First-principles data

At the r2SCAN level, TlKH2F4 (space group I422) (remark: without LO-TO splitting) shows a top zone-centre optical mode of 1323 1/cm.